Co₂FeTi₂ in Immm, no. 71; GGA-PBEsol; density of electronic states g(E) within roughly 0.2 eV on either side of the Fermi level: 1.232 states/eV per atom; spin polarization near EF: -18.04 %; largest single-site spin moment (m_max): 1.464 μ_B
Ir₂RbCs₃Cl₂Br₁₀ in Pmm2, no. 25, at 8 gigapascals; GGA-PBEsol; density of electronic states g(E) within roughly 0.4 eV on either side of the Fermi level: 0.618 states/eV per atom
Sc₂SeTe₂ in R3m, no. 160, (0001) in-plane biaxial strain of +2.4%; r²SCAN+rVV10; mh* (harmonic average over directions): 0.602 m_0; energy relative to the unstrained structure: 9.423 meV/atom; half-trace of the in-plane stress tensor (compression negative): 2.236 GPa
Ni₇Fe₆Pt in P4/mmm, no. 123, at 1.5 gigapascals; GGA-PBEsol; theoretical energy gap: 0.00 eV
In₈C₄S₂TeSe in Imm2, no. 44; r²SCAN; cell volume per atom: 18.0 Å³ per atom
AlGa₃BN₅ in R3m, no. 160; GGA-PBEsol (remark: without LO-TO splitting); ω_max(Γ): 1094 1/cm
FeGeO₂ in P4/nmm, no. 129, fixed SnGeO₂ cell; HSE06; total magnetic moment per atom: 1.00 Bohr magnetons per atom
C6H5ClN2 in P-1; r²SCAN+D3(BJ)-ATM; theoretical energy gap: 2.59 eV